First-principles data

formula; space group; theory; remark; energy relative to the composition-weighted average of W2MoO9 and Re2MoO9 in their Cmmm forms [meV per atom]
Mo1 O9 Re1 W1; P2/m, #10; MACE-MPA-0 (machine-learned potential); doubtful: the cell and its end members may not have kept one structure; -0.103